DFT results

| Compound | Space group | System | Functional | Remark | Result |
|---|---|---|---|---|---|
| LaRh2GaGe | I4mm | - | DFT-HSE06 | - | volume per atom 18.7 Å³ per atom |
| In<sub>2</sub>Al<sub>5</sub>As<sub>4</sub>Bi<sub>3</sub> | R3m | - | DFT-r2SCAN | - | formation energy -0.26 eV atom⁻¹ |
| intermetallic MgCuPtZn<sub>3</sub> | Amm2 | - | OFR2 | doubtful: it includes the strain energy of another functional's geometry | ΔE<sub>mix</sub> vs. P6/mmm MgPt<sub>2</sub>Zn<sub>3</sub> and P6/mmm MgCu<sub>2</sub>Zn<sub>3</sub> -24.11 meV/atom |
| Si5C3Ge2 | I-4m2 | +0.8% biaxial strain in the (001) plane | DFT-r2SCAN | - | calculated energy band gap 0.00 eV |
| lead mercury tin sulfide (Pb<sub>2</sub>HgSn<sub>3</sub>S<sub>6</sub>) | C2/m | - | SevenNet-l3i5 (machine-learned potential) | without LO-TO splitting | top zone-centre optical mode 285 1/cm |
| intermetallic VPd<sub>3</sub> | Pm-3m | uniaxial strain ∥ [111]: +2.25%, transverse dimensions constant | PBEsol+DMFT | not the ground state | largest long-lived d-shell local moment in the paramagnetic state 1.794 μ_B; largest unscreened (instantaneous) d-shell local moment 2.481 μ_B; quasiparticle mass enhancement 2.658 |
| AgAlSnS4 | I-4 | +1.6% biaxial strain in the (001) plane, other dimensions held | DFT-HSE06 | - | calculated E<sub>g</sub>^dir 2.865 eV |
| intermetallic Ta<sub>4</sub>NbMo | Amm2 | - | r2SCAN+SOC | - | calculated energy band gap 0.00 eV |
| strontium calcium cadmium sulfide (SrCaCdS<sub>3</sub>) | C2/c | - | DFT-PBEsol | - | incompressibility 62 GPa |
| zinc-blende BeSe | F-43m | +2.4% biaxial strain in the (111) plane | AM05 | - | volume per atom 17.6 Å³ per atom |
| cadmium mercury zinc telluride (Cd<sub>2</sub>HgZnTe<sub>4</sub>) | Pmm2 | - | DFT-HSE06 | - | formation energy -0.51 eV atom⁻¹ |
| Ta2SiC | R-3m | on the lattice of Ta2GaC | DFT-PBEsol | - | DOS within ~0.2 eV of E<sub>F</sub> 0.654 states/eV per atom; average Fermi velocity 5.101 10⁵ m/s; polarization-averaged intraband plasma energy 6.326 eV; intraband plasma frequency ω<sub>p</sub> (E ∥ ab) 6.377 eV; c-axis Drude plasma frequency 6.223 eV; orientation-averaged ρλ product 7.557 10⁻¹⁶ Ω m² |
| Nb<sub>3</sub>TaC<sub>2</sub>N<sub>2</sub> | P-6m2 | - | MS1 | - | volume per atom 10.8 Å³ per atom |
| hafnium copper selenide (HfCu<sub>3</sub>Se<sub>4</sub>) | P-43m | - | AM05 | - | volume per atom 22.5 Å³ per atom |
| HfZr2 | P6/mmm | -1.5% biaxial strain in the (0001) plane | DFT-r2SCAN | - | cell parameter a 4.933 Å; c lattice constant 3.146 Å; crystal density 9.039 g/cm3; mean nearest-neighbour distance 2.947 Å; shortest Zr nearest-neighbour distance 2.848 Å; maximum first-shell bond length around zirconium 3.254 Å |
| SrBi2In2O7 | R32 | - | MS-PBEl | - | m<sub>e</sub>* 1.41 m₀ |
| Y2HfP3 | I4/mmm | - | DFT-PBEsol | - | volume per atom 20.2 Å³ per atom |
| zirconium molybdenum germanide (ZrMo<sub>3</sub>Ge<sub>2</sub>) | I4mm | - | DFT-r2SCAN | - | formation energy -0.23 eV atom⁻¹ |
| intermetallic HfZr<sub>2</sub>NiRu<sub>2</sub> | I4mm | - | SevenNet-l3i5 (machine-learned potential) | - | formation energy -0.58 eV atom⁻¹ |
| intermetallic Ag<sub>2</sub>Ni<sub>3</sub>In | R-3m | using the Mg<sub>2</sub>Ni<sub>3</sub>In cell parameters | DFT (LDA) | - | DOS within ~0.2 eV of E<sub>F</sub> 0.740 states/eV per atom |
| Sc3ZnAl2 | P4/mmm | +1.5% biaxial strain in the (110) plane | DFT-HSE06 | - | calculated energy band gap 0.00 eV |
| Cd3SnTe4 | I-42m | - | DFT (LDA) | - | softest optical mode frequency at q = 0 (negative if unstable) 22.49 1/cm |
| scandium molybdenum oxide (Sc<sub>2</sub>MoO<sub>6</sub>) | I-42m | - | TM | - | volume per atom 12.2 Å³ per atom |
| Hf4AsSnN2 | P-6m2 | - | DFT-HSE06 | doubtful: it includes the strain energy of another functional's geometry | formation energy -1.20 eV atom⁻¹ |